First-principles data

formula; system; functional; IAO partial charge of the central Ge [e]; charge of the departing Si atom in the intrinsic atomic orbital basis [e]
second intermediate in the cleavage of the Ge–Si bond of the SiGe cluster model Ge(SiH3)(OH)2-SiH3 by OH⁻ in aqueous solution; "6 further explicit waters, etchant at 1 mol/L, associative path; at this point: with the bond broken and a new group on the center"; ωB97M-V/SMD//B3LYP-D4; 1.30; -0.28